DFT results

| compound | symmetry | case | method | result | expt. |
|---|---|---|---|---|---|
| ordered Zn0.5Hg0.5O | C2/c | -3% biaxial strain in the (001) plane | DD-PBE0 | theoretical lowest direct band-gap energy E_dir 2.220 eV | - |
| wurtzite ZnSe | P63mc | +3.6% shear strain between [11-20] and [1-100] | DFT-HSE06 | theoretical VBM–CBM gap 2.38 eV | unstrained ZnSe (wurtzite, P63mc): band gap = 2.8 eV (0 K, direct) |